First-principles data

Task: estimate the DFT-HSE06 result for K2InF5 (space group P4/mmm).
Answer: calculated energy gap 6.77 eV

Task: estimate the vdW-DF3-opt2 result for tetragonal AgAl2NaS4 (space group I-4).
Answer: calculated energy gap 2.26 eV

Q: What does DFT-HSE06 give for Zn3SnS4 (space group P4/mmm)?
A: The calculated energy gap is 0.00 eV.

Task: estimate the DFT-PBEsol result for monoclinic Ba4GeS4Se4Si (space group Pm) (+1.5% uniaxial strain along [010]).
Answer: calculated energy gap 2.05 eV

Task: estimate the DFT-r2SCAN result for tetragonal MgMn2Sc3 (space group P4/mmm) (remark: doubtful: it relaxed to a cell whose proportions differ from the given one's by over 8%).
Answer: calculated energy gap 0.00 eV

Task: estimate the GW (G₀W₀@HSE06) result for ZrHfGeS6 (space group P3m1).
Answer: calculated energy gap 1.55 eV

Task: estimate the PBEsol+DMFT result for tetragonal CaGe2IrRu (space group I-4m2).
Answer: calculated energy gap 0.00 eV

Q: What does DFT-HSE06 give for Al5As4Sb (space group I-4m2) (+1% uniaxial strain along [001])?
A: The calculated energy gap is 1.76 eV.

Task: estimate the mTASK result for hexagonal AuCuNa2Te2 (space group P-6m2).
Answer: calculated energy gap 0.00 eV

Task: estimate the SCAN0 result for tetragonal GeSi5 (space group I-4m2) (at 3 GPa).
Answer: calculated energy gap 1.82 eV

In the lab, Ga2Ru (Fddd) shows an optical gap of 0.85 eV (298 K).
Task: estimate the HISS result for tetragonal Ga2Ru (space group P4/mmm).
Answer: calculated energy gap 0.00 eV

Task: estimate the HSE06+D3(BJ) result for monoclinic Hf2S3Se2TeTi (space group Cm).
Answer: calculated energy gap 0.00 eV